Computed values

LDA run on In4Ga2P3Sb3 [P1], neutral Ga vacancy (next to 3 P and 1 Sb), 36-atom cell finished: electronic density of states near the Fermi level (within about 0.4 eV) = 0.163 states/eV per atom
HISS run on orthorhombic Al3FeSi2 [Pbcn, no. 60] finished: electronic density of states near the Fermi level (within about 0.4 eV) = 0.200 states/eV per atom
r2SCAN run on rhombohedral Ag3Al4 [R3, no. 146], neutral Al antisite on the Ag site (Al_Ag), periodic cell with 28 atoms finished: electronic density of states near the Fermi level (within about 0.4 eV) = 0.323 states/eV per atom
r2SCAN run on orthorhombic Cu2Zn3 [Fdd2, no. 43], neutral missing Zn atom (v_Zn) (site 1 of 2), periodic cell with 30 atoms (remark: doubtful) finished: electronic density of states near the Fermi level (within about 0.4 eV) = 0.196 states/eV per atom
HSE06 run on orthorhombic Mo2NbRh [Ama2, no. 40] finished: electronic density of states near the Fermi level (within about 0.4 eV) = 0.829 states/eV per atom
r2SCAN run on La4Ge2As [I-42d], Al substituting for Ge, 1 in 8 finished: electronic density of states near the Fermi level (within about 0.4 eV) = 0.699 states/eV per atom
PBEsol run on TiBi2FeO6 [R3] finished: electronic density of states near the Fermi level (within about 0.4 eV) = 0.377 states/eV per atom, near-EF spin polarization = -92.37 %, largest atomic spin magnetic moment = 3.409 μ_B
PBEsol run on monoclinic CaLaN4 [C2, no. 5], neutral missing La atom (v_La), periodic cell with 24 atoms finished: electronic density of states near the Fermi level (within about 0.4 eV) = 0.442 states/eV per atom
PBEsol run on monoclinic Ga6InN4Sb3 [Cm, no. 8] finished: electronic density of states near the Fermi level (within about 0.4 eV) = 0.235 states/eV per atom
PBEsol run on cubic CuRh2Zr [Fm-3m, no. 225], Cu-site Co (Co_Cu), substituted fraction x = 1/8 finished: electronic density of states near the Fermi level (within about 0.4 eV) = 0.756 states/eV per atom, near-EF spin polarization = -15.08 %, total magnetic moment per cell = 3.538 μ_B, largest atomic spin magnetic moment = 2.065 μ_B
HSE06 run on Hf2S [P63/mmc], F substituting for S, 1 in 8 finished: electronic density of states near the Fermi level (within about 0.4 eV) = 0.409 states/eV per atom
PBEsol run on tetragonal In3PtTi12 [P4/mmm, no. 123], neutral missing Ti atom (v_Ti) (site 2 of 5), periodic cell with 32 atoms finished: electronic density of states near the Fermi level (within about 0.4 eV) = 1.324 states/eV per atom
HSE03 run on hexagonal CGeHfZr [P-6m2, no. 187] finished: electronic density of states near the Fermi level (within about 0.4 eV) = 0.325 states/eV per atom
BEEF-vdW run on Sr3LaFe4O12 [Im-3m], neutral N interstitial, 40-atom cell (remark: doubtful: a missing or small moment may come from starting with too little spin, or none) finished: electronic density of states near the Fermi level (within about 0.4 eV) = 0.387 states/eV per atom, near-EF spin polarization = -40.68 %, total magnetic moment per cell = 27.25 μ_B
HSE06 run on tetragonal RuSn4Zn [I4/mcm, no. 140] (remark: doubtful: the k-mesh, or the interpolation on it, may be too coarse) finished: electronic density of states near the Fermi level (within about 0.4 eV) = 0.219 states/eV per atom
rVV10 run on Sb2AsS2 [C2/m], Al substituting for S (3-fold site), 8.33% Al finished: electronic density of states near the Fermi level (within about 0.4 eV) = 0.198 states/eV per atom
HSE06 run on trigonal AsIn4N2P [P3m1, no. 156], neutral missing In atom (v_In) (next to 4 N), periodic cell with 32 atoms finished: electronic density of states near the Fermi level (within about 0.4 eV) = 0.258 states/eV per atom
r2SCAN+SOC run on orthorhombic Ag2InSr5 [Fmmm, no. 69], Sr-site Ba (Ba_Sr) (9-fold site), substituted fraction x = 1/20 finished: electronic density of states near the Fermi level (within about 0.4 eV) = 0.745 states/eV per atom
r2SCAN run on hexagonal NV2Zn [P63/mmc, no. 194], neutral N antisite on the Zn site (N_Zn), periodic cell with 32 atoms finished: electronic density of states near the Fermi level (within about 0.4 eV) = 0.623 states/eV per atom
r2SCAN+rVV10 run on D022 Al3Ti, Ti-site Sn (Sn_Ti), substituted fraction x = 1/9 finished: electronic density of states near the Fermi level (within about 0.4 eV) = 0.394 states/eV per atom
HISS run on triclinic ordered Hf0.25Ti0.75MoC2 [P-1, no. 2], C-site N (N_C) (site 2 of 3), substituted fraction x = 1/24 finished: electronic density of states near the Fermi level (within about 0.4 eV) = 0.160 states/eV per atom
HSE06 run on TaW2Mo2Si10 [I4/mmm], Sn substituting for Si (next to 5 Si, 1 Ta and 4 W), 10% Sn finished: electronic density of states near the Fermi level (within about 0.4 eV) = 0.152 states/eV per atom
PBEsol run on trigonal Ga5InN5Sb [P3m1, no. 156], neutral F interstitial (F_i), periodic cell with 36 atoms finished: electronic density of states near the Fermi level (within about 0.4 eV) = 0.088 states/eV per atom
r2SCAN run on tetragonal MoO5V [P4/n, no. 85], Mo-site W (W_Mo), substituted fraction x = 1/4 finished: electronic density of states near the Fermi level (within about 0.4 eV) = 0.025 states/eV per atom, near-EF spin polarization = 54.95 %, largest atomic spin magnetic moment = 0.725 μ_B